Computed values

* TaSnTiSe₆ [P3m1, trigonal], (101̄0) plane strained biaxially by +2%, remaining dimensions unchanged: BEEF-vdW theoretical Eg 0.00 eV